First-principles data

Br1 Cu1 Se3 (Pmna, no. 53) / r²SCANh / K0: 21 GPa